Compound & Symmetry & Case & Method & Remark & Result \\
\hline
CsCl-type rhodium aluminide & - & (110) face, 8.5 Å thick & PBE & - & specific surface energy 1.78 J/m² \\
CdHg3I3Br5 & Pmm2 & - & LDA & - & energy relative to the composition-weighted average of CdHg$_{3}$I$_{8}$ and CdHg$_{3}$Br$_{8}$ in their Pmm2 forms 7.034 meV per atom \\
CoFe$_{3}$NiPd & Cm & - & r²SCAN & - & net magnetization 1.87 μB per atom \\
Au$_{2}$CsRbSe$_{2}$ & Amm2 & (010) face, 10.8 Å thick & PBE & - & specific surface energy 0.14 J/m² \\
ordered CrAs$_{0.5}$Sb$_{0.5}$ & P-6m2 & (11-20) face, 5.7 Å thick & BLYP & doubtful: it includes the strain energy of another functional's geometry & specific surface energy 0.79 J/m² \\
CaTa$_{2}$O$_{6}$ (calcium metatantalate) & P4$_{2}$/mnm & (100) face, 9.8 Å thick & LDA & - & calculated min. direct gap 2.877 eV \\
GeO$_{8}$Si$_{2}$Sn & Pm & - & LAK & doubtful: it includes the strain energy of another functional's geometry & energy relative to the composition-weighted average of SnSiO$_{4}$ and GeSiO$_{4}$ in their Pmn21 forms 16.50 meV per atom \\
Br$_{2}$ITl$_{3}$ & P-6m2 & (11-20) face, 4.5 Å thick & r²SCAN & - & calculated min. direct gap 3.382 eV \\